Within DFT (r2SCAN), rhombohedral Ba4N12Te (R-3) is found to have a formation energy from the elements of -0.5 eV per atom.

Within r2SCAN+rVV10, rhombohedral N3S3F3 (R-3) is found to have a formation energy from the elements of -0.4 eV per atom.